Computed values

Q: What does r²SCAN give for germanium-site vanadium in tetragonal ordered Ge0.25Si0.75 (P-4m2) (alloy with an ordered atomic arrangement)?
A: The distance from the V atom to its nearest neighbour, Si (charge 0) is 2.44 Å, the displacement of the V atom from the lattice site (charge 0) is 0.09 Å, the distance from the V atom to its nearest neighbour, Si (charge -1) is 2.43 Å and the displacement of the V atom from the lattice site (charge -1) is 0.03 Å.